CrRh in Pmma, at 2 GPa / r2SCAN meta-GGA / near-Fermi-level density of states (DOS, window half-width ≈ 0.2 eV) 0.996 states/eV per atom / average v_F 3.601 10⁵ m/s